DFT results

When ordered Sc0.8In0.2N (R-3m, rhombohedral) (biaxially strained by +1% in the (0001) plane) is calculated with PBEsol, the hole mass (harmonic mean over directions) is 0.527 m_e, the energy relative to the unstrained cell is 3.184 meV/atom and the mean in-plane stress, positive in tension is 4.585 GPa.